{"compound": "unsupported (001) nanosheet comprising 6 cationic layers of m-HfO2 (P21/c)", "system": "2×1 supercell, non-passivated, 2 Nd_Hf and 1 V_O in each 53 Å² cell, dopants placed in the outermost cation layer", "method": "r²SCAN+rVV10", "remark": "not checked against measurements; includes a lasting rearrangement of the host", "solution energy of neodymium for host + hexagonal Nd2O3 → Nd-doped host + monoclinic HfO2 [eV per Nd]": -0.664, "change in vacuum-level discontinuity on dopant incorporation (surface near the dopants minus remote surface) [eV]": -1.56}
{"compound": "free-standing (110)-cut membrane of rutile-structured TiO2 (P42/mnm) comprising 6 cationic layers", "system": "2×1 supercell, non-passivated, 2 Nd_Ti and 1 V_O in each 38 Å² cell, dopants placed in the outermost cation layer", "method": "PBEsol on r²SCAN+rVV10 geometries", "remark": "not checked against measurements", "solution energy (taking up hexagonal Nd2O3 and giving off rutile TiO2) [eV per Nd]": 0.266, "change in vacuum-level discontinuity on dopant incorporation (surface near the dopants minus remote surface) [eV]": 0.06}